## MgIr2In (No. 123), neutral point defect Ir_{In}, 32-atom supercell, referenced to the pure elements
HSE06 results
remark: doubtful: it includes the strain energy of another functional's geometry
formation energy: 1.81 eV

## Mg2Pt5AsP (No. 99)
LDA results
density of states within about 0.4 eV of the Fermi level: 0.306 states/eV per atom